Simulation summary

4H-SiC in P63mc, vanadium dopant on a Si site, 4H, k site of the Si sublattice, charge state 0 with S = 1/2, near-Cs symmetry by r2SCAN on HSE06 geometries → N↑ − N↓ summed over all C atoms -0.05 electrons, N↑ − N↓ summed over all Si atoms 0.07 electrons, N↑ − N↓ summed over all V atoms 0.97 electrons
a single Ti adatom at a close-packed step of W(110) by transition-state theory on RPBE with r2SCAN+rVV10's prefactor (remark: the same calculation in r2SCAN+rVV10 missed its lab check on barriers; the prefactor is assumed, and may be tenfold off) → frequency per pathway of exchange descent at the step edge at 25 °C 5.7e-15 s⁻¹, frequency per pathway of exchange descent at the step edge at 100 °C 1.4e-09 s⁻¹, frequency per pathway of exchange descent at the step edge at 250 °C 0.0018 s⁻¹, frequency per pathway of exchange descent at the step edge at 400 °C 4.5 s⁻¹
amorphous gallium-zinc oxide (1:5 Ga:Zn), Zn atom (with a share of the trapped electrons; neighbours O at 2.02, 2.03 and 2.11 Å; nearest metal Zn at 2.51 Å; 1.54 Å from the defect) at an O vacancy (charge 0; the missing O was bonded to 1 Ga and 3 Zn; nearest metals Zn at 1.5 Å, Zn at 1.6 Å, Zn at 1.6 Å, Ga at 2.6 Å and Zn at 3.2 Å) by r2SCAN meta-GGA (remark: such values missed their lab check; a learned potential made the glass) → ⁶⁷Zn quadrupolar coupling constant C_Q -9.7 MHz, ηQ 0.72
rutile GeO2 in P42/mnm, Tc on Ge's site, charge +1, spin 1, about C2h symmetry, nucleus: Ge with 6 O at 1.85 to 1.91 Å, 3.48 Å from the atom with the most spin, mean of 4 alike by PBEsol on HSE06 geometries (remark: the ground state is unsure; the isotropic part lacks core polarization) → isotropic ⁷³Ge hyperfine constant -3.76 MHz, ⁷³Ge axial hyperfine parameter b (defined by A∥ = a + 2b) -0.22 MHz
amorphous In-Ga oxide (In:Ga = 1:5), Ga atom (bonded to 4 O; 3.91 Å from the defect) (the higher in coupling of 2 such) at an O vacancy (charge +2; the missing O was bonded to 3 Ga; nearest metals Ga at 1.9 Å, Ga at 1.9 Å, Ga at 2.0 Å, Ga at 3.5 Å and Ga at 3.6 Å) by HSE06 on r2SCAN geometries (remark: such values missed their lab check; a learned potential made the glass; the sign means little, as η is near 1) → C_Q (e²qQ/h) of ⁷¹Ga -14.3 MHz
amorphous gallium-zinc oxide (1:1 Ga:Zn), O atom (bonded to 3 Ga; 3.24 Å from the defect) at an O vacancy with one H 2.8 Å away (charge -1; as H on metal; the missing O was bonded to 2 Ga and 1 Zn; the metals nearest to the vacant site are Ga at 1.5 Å, Zn at 1.9 Å, Ga at 2.1 Å, Zn at 3.3 Å and Ga at 3.4 Å) by LAK on r2SCAN geometries (remark: such values missed their lab check; a learned potential made the glass; metals trap two of the electrons) → oxygen-17 quadrupolar coupling C_Q 5.30 MHz
AlN, Fe_i center, charge state +3, 1 unpaired electron, free-carrier scattering neglected, defect concentration 1×10²⁰ cm⁻³, directionally averaged by HSE06 (partly with r2SCAN force constants) + T-matrix and Boltzmann transport (remark: the same calculation in r2SCAN missed its lab check on dopants that give free carriers; the defect's scattering is probably a little low; leaves out scattering by the defect's spin or reorientation) → phonon thermal conductivity degradation (T = 300 K) 55 %, extra thermal resistivity at T = 300 K 3.6 m K/kW
uncoated RuO2(110) substrate, ordered monolayer of the carboxylic acid C13H26O2 (R-COOH → RCOO* + H*, R = dodecyl, H* on a surface anion), 2-molecule cell, 3.4 molecules/nm² by rev-vdW-DF2 (remark: this kind of calculation missed its lab check; r2SCAN+rVV10's magnetism here may be an artefact; such changes were mostly too negative; without spin, though the layer may be magnetic) → coating-induced work function change -0.87 eV